Computed values

| Formula | Symmetry | System | Method | Remark | Result |
|---|---|---|---|---|---|
| monoclinic HfO2 | P21/c | Ba on Hf's site next to N on O's site | PBE0 | Ba_Hf–N_O(0) has rearranged away from the named sites; the host may rearrange around Ba_Hf–N_O(0) | metastable (+/0) CTL above the VBM 2.37 eV; metastable acceptor ionization energy (0/-) 2.33 eV |
| monoclinic ZrO2 | P21/c | oxygen–zirconium divacancy | r²SCAN | - | metastable (-/2-) CTL above the VBM 0.65 eV |